First-principles data

The (Sc_Hf–H_i) defect complex in baddeleyite-type HfO2 (charge 0, atom: Sc with 7 O at 2.10 to 2.21 Å and 1 H at 2.23 Å, part of the defect) was studied in r2SCAN ΔSCF (remark: such values missed their lab check, which had only other elements), where its Sc 2p core-level shift with respect to Sc_Hf in the -1 charge state equals 0.34 eV, its initial-state contribution to the Sc 2p core-level shift relative to substitutional Sc on the Hf site in charge state -1 equals 0.35 eV and its final-state component of the Sc 2p CLS (vs. Sc_Hf with q = -1) equals -0.01 eV.
Within HSE06-D3(BJ), the band of the torsion of OH bonded to Si (one mode per cell) at the reacting site before the step O-HfBr3* + NH3 → O-HfBr2(NH2)* + HBr (earlier: HfBr4 binds at O-H and loses Br as HBr) on α-cristobalite SiO2(101) with 4.9 single silanols per nm² (1.6 nm² cell) (remark: such values missed their lab check in r2SCAN+rVV10) is found to have a vibrational frequency in the harmonic approximation of 488 cm^-1.